Simulation summary

[r²SCAN] MgBeSe2 (space group #33): formation energy = -1.17 eV per atom
[r²SCAN] Ti8C7 (space group #225): formation energy = -0.95 eV per atom
[r²SCAN+U] olivine-type CaMnGeO4: V/N = 13.1 Å3/atom
[r²SCAN+rVV10] Zn3GaS4Cl(0 0 1) surface (space group #82): ionization energy (IE) calculated with a semilocal XC functional = 8.23 eV, electron affinity χ from a semilocal functional = 5.78 eV
[derived from HSE06, and from the study of self-trapping (r²SCAN+rVV10, with the carrier's self-interaction removed), with any spin-orbit correction] Rb4NaVWO4F8 (space group #8): calculated band gap (including any spin-orbit correction) minus the self-trapped hole level depth = 2.15 eV
[r²SCAN] BiTa3O9 (space group #62): V/N = 12.2 Å3/atom
[r²SCAN] BaVO3Br(1 0 1) surface (space group #62): ionization potential = 7.36 eV
[r²SCAN] CsGdF4 (space group #11): degree of elongation of the equilibrium particle shape = 1.11, equilibrium morphology flatness = 1.44, fraction of the Wulff shape covered by the predominant {hkl} family = 29 %, formation energy of a 5-nanometer particle = -3.862 eV per atom, equilibrium morphology sphericity = 0.90